Computed values

| Formula | Case | Theory | Remark | Quadrupole coupling C_Q of ⁶⁷Zn [MHz] |
|---|---|---|---|---|
| amorphous In-Ga-Zn oxide (In:Ga:Zn = 1:3:6) | Zn atom (bonded to 5 O at 1.90 to 2.19 Å), defect-free, quenched sample 3 | LAK on r²SCAN geometries | such values missed their lab check; a learned potential made the glass | 26.0 |